Calculated properties

* Mo2SrBaO8 in Pm: DFT (LDA) (remark: doubtful: it includes the strain energy of another functional's geometry) E_mix (ref. BaMoO4 and SrMoO4, both P21/m) 13.40 meV/atom